Simulation summary

reaction Ni(Me-amd)2(g) + H2(g) → Ni(s) + 4 HCN(g) + 4 CH4(g), Me-amd: N,N'-dimethylacetamidinate by rev-vdW-DF2 (remark: this method missed its lab check, putting depositions too far uphill) => electronic energy of reaction 2.40 eV, ΔG at 200 °C with each gas at 1 bar -2.29 eV, ΔG at 300 °C with each gas at 1 bar -3.17 eV, ΔG at 400 °C with each gas at 1 bar -4.05 eV
reaction MoCp(CO)2(NO)(g) + 21/4 O2(g) → Mo(s) + 4 CO2(g) + 3 CO(g) + 1/2 N2(g) + 5/2 H2O(g) by optB88-vdW//rev-vdW-DF2 (remark: this method missed its lab check, putting depositions too far uphill) => electronic energy of reaction -20.31 eV, ΔG at 200 °C with each gas at 1 bar -22.85 eV, ΔG at 300 °C with each gas at 1 bar -23.36 eV, ΔG at 400 °C with each gas at 1 bar -23.88 eV
reaction consuming 5 TiI4(g) and 30 SiH2Cl2(g) and releasing 20 SiCl3I(g), 16 H2(g) and 7 SiH4(g) per Ti5Si3(s) formed by RPBE//rev-vdW-DF2 (remark: this method missed its lab check, putting depositions too far uphill) => electronic energy of reaction 6.28 eV, ΔG at 200 °C with each gas at 1 bar 3.50 eV, ΔG at 300 °C with each gas at 1 bar 3.08 eV, ΔG at 400 °C with each gas at 1 bar 2.63 eV
the reaction CuI(g) → Cu(s) + 1/2 I2(g) by optB88-vdW//rev-vdW-DF2 (remark: this method missed its lab check, putting depositions too far uphill) => electronic energy of reaction -1.61 eV, ΔG at 200 °C with each gas at 1 bar -1.14 eV, ΔG at 300 °C with each gas at 1 bar -1.04 eV, ΔG at 400 °C with each gas at 1 bar -0.95 eV
the reaction MoI4(g) + 10/3 SiH3N(CH3)2(g) → MoSi2(s) + 4/3 SiI3N(CH3)2(g) + 2 CH3NCH2(g) + 6 H2(g) by r2SCAN+rVV10//rev-vdW-DF2 (remark: this method missed its lab check, putting depositions too far uphill) => electronic energy of reaction -0.39 eV, ΔG at 200 °C with each gas at 1 bar -3.41 eV, ΔG at 300 °C with each gas at 1 bar -3.94 eV, ΔG at 400 °C with each gas at 1 bar -4.47 eV
reaction Pt(CH3)2(cod)(g) + 10 NH3(g) → Pt(s) + 10 HCN(g) + 19 H2(g), cod: 1,5-cyclooctadiene by optB88-vdW//rev-vdW-DF2 (remark: this method missed its lab check, putting depositions too far uphill) => electronic energy of reaction 21.10 eV, ΔG at 200 °C with each gas at 1 bar 5.31 eV, ΔG at 300 °C with each gas at 1 bar 2.91 eV, ΔG at 400 °C with each gas at 1 bar 0.46 eV
RuF5(g) + 4 AlH(CH3)2(g) -> RuAl(s) + 2 Al(CH3)2F(g) + AlF3(g) + 4 CH4(g) by optB88-vdW//rev-vdW-DF2 (remark: this method missed its lab check, putting depositions too far uphill) => electronic energy of reaction -16.49 eV, ΔG at 200 °C with each gas at 1 bar -16.51 eV, ΔG at 300 °C with each gas at 1 bar -16.60 eV, ΔG at 400 °C with each gas at 1 bar -16.68 eV
reaction Rh(EtCp)(chd)(g) + 9/2 CH3OH(g) → Rh(s) + 13/2 C2H4(g) + 9/2 HCHO(g), chd: 1,3-cyclohexadiene by rev-vdW-DF2 (remark: this method missed its lab check, putting depositions too far uphill) => electronic energy of reaction 6.83 eV, ΔG at 200 °C with each gas at 1 bar 1.67 eV, ΔG at 300 °C with each gas at 1 bar 0.77 eV, ΔG at 400 °C with each gas at 1 bar -0.13 eV
the reaction Ti(N(CH3)2)3Cp(g) + 2 SiH3Cl(g) → TiSi2(s) + CpH(g) + 3 CH3NCH2(g) + 3 H2(g) + 2 HCl(g) by RPBE//rev-vdW-DF2 (remark: this method missed its lab check, putting depositions too far uphill) => electronic energy of reaction 4.43 eV, ΔG at 200 °C with each gas at 1 bar -0.04 eV, ΔG at 300 °C with each gas at 1 bar -0.85 eV, ΔG at 400 °C with each gas at 1 bar -1.66 eV
reaction Co(Me-amd)2(g) + 21/10 (CH3)3CNH2(g) → Co(s) + 21/10 CH3C(CH2)NH2(g) + 14/5 CHCNH2(g) + 3/5 N2(g) + 9/2 CH4(g), Me-amd: N,N'-dimethylacetamidinate by optB88-vdW//rev-vdW-DF2 (remark: this method missed its lab check, putting depositions too far uphill) => electronic energy of reaction 5.95 eV, ΔG at 200 °C with each gas at 1 bar 0.23 eV, ΔG at 300 °C with each gas at 1 bar -0.83 eV, ΔG at 400 °C with each gas at 1 bar -1.88 eV
reaction Ti(N(CH3)2)4(g) → Ti(s) + 4 HCN(g) + 2 H2(g) + 4 CH4(g) by rev-vdW-DF2 (remark: this method missed its lab check, putting depositions too far uphill) => electronic energy of reaction 7.04 eV, ΔG at 200 °C with each gas at 1 bar -0.01 eV, ΔG at 300 °C with each gas at 1 bar -1.28 eV, ΔG at 400 °C with each gas at 1 bar -2.53 eV
reaction Co(iPr-dad)2(g) + 2/3 Si3H8(g) → CoSi2(s) + 2 iPr-dad(g) + 8/3 H2(g), iPr-dad: 1,4-diisopropyl-1,4-diazabutadiene by r2SCAN+rVV10//rev-vdW-DF2 (remark: this method missed its lab check, putting depositions too far uphill) => electronic energy of reaction -0.80 eV, ΔG at 200 °C with each gas at 1 bar -2.77 eV, ΔG at 300 °C with each gas at 1 bar -3.15 eV, ΔG at 400 °C with each gas at 1 bar -3.52 eV
reaction ZrBr4(g) + 13/6 [AlI3]2(g) + 13/2 H2(g) → ZrAl3(s) + 4/3 AlBr3(g) + 13 HI(g) by RPBE//rev-vdW-DF2 (remark: this method missed its lab check, putting depositions too far uphill) => electronic energy of reaction 12.71 eV, ΔG at 200 °C with each gas at 1 bar 8.95 eV, ΔG at 300 °C with each gas at 1 bar 8.27 eV, ΔG at 400 °C with each gas at 1 bar 7.60 eV
reaction WCl5(gas) + 5/2 CH3CH(CH3)OH(gas) ⟶ W(solid) + 5/2 CH3C(CH3)O(gas) + 5 HCl(gas) by optB88-vdW//rev-vdW-DF2 (remark: this method missed its lab check, putting depositions too far uphill) => electronic energy of reaction 2.80 eV, ΔG at 200 °C with each gas at 1 bar -0.56 eV, ΔG at 300 °C with each gas at 1 bar -1.13 eV, ΔG at 400 °C with each gas at 1 bar -1.71 eV
reaction 9 Cu(P(CH3)3)(acac)(g) + 13 Al(C2H5)3(g) → Cu9Al4(s) + 9 Al(C2H5)2(acac)(g) + 9 P(CH3)3(g) + 21 C2H4(g) + 21/2 H2(g), acac: acetylacetonate by r2SCAN+rVV10//rev-vdW-DF2 (remark: this method missed its lab check, putting depositions too far uphill) => electronic energy of reaction -4.84 eV, ΔG at 200 °C with each gas at 1 bar -23.38 eV, ΔG at 300 °C with each gas at 1 bar -26.59 eV, ΔG at 400 °C with each gas at 1 bar -29.77 eV
the reaction 3 HfBr4(g) + 9/2 (CH3)2NNH2(g) → Hf3N4(s) + 9/2 CH3NCH2(g) + 12 HBr(g) + 1/2 NH3(g) by RPBE//rev-vdW-DF2 (remark: this method missed its lab check, putting depositions too far uphill) => electronic energy of reaction 7.95 eV, ΔG at 200 °C with each gas at 1 bar 0.13 eV, ΔG at 300 °C with each gas at 1 bar -1.13 eV, ΔG at 400 °C with each gas at 1 bar -2.40 eV